Computed values

Q: What does HSE06 give for Cs18Ti4O17 (cesium titanium oxide) [P-1]?
A: The calculated band gap is 2.2 eV.